Simulation summary

ωB97X-D3(BJ) gives gaseous La(SiH3)Cl2⁺ (doublet, cation of: dichloro(silyl)lanthanum) a La-Si internuclear distance of 3.700 Å, a centre-to-ligand La–Cl distance of 2.503 Å, a Cl–La–Cl angle of 110 deg, a smallest angle subtended at lanthanum by its chlorine and silicon neighbours of 84 deg and a widest Cl–La–Si angle of 89 deg.

ωB97X-D3(BJ) gives gaseous La(SiH3)Cl2 (name: dichloro(silyl)lanthanum) a La-Si internuclear distance of 2.995 Å, a centre-to-ligand La–Cl distance of 2.580 Å, a Cl–La–Cl angle of 118 deg and a Cl-La-Si bond angle of 111 deg.